Computed values

α-cristobalite SiO<sub>2</sub> (101) with silanol number α<sub>OH</sub> = 4.9 nm⁻² (single silanols), surface O atom (bonded to Si, and to Al of the adsorbate; 0.3 Å below the adsorbate-free surface's top heavy atom) beside the adsorbed product of the step O-AlMe(OiPr)* + O3 → O-AlMe(OCMe2-OOOH)* (earlier: AlMe2(OiPr) monomer binds at O-H and loses Me as CH4), coverage 0.61 per nm² by r2SCAN+rVV10 (remark: the product may have lower forms) => O–Si bond length 1.59 Å, O(surface)-Al(adsorbate) bond distance 1.73 Å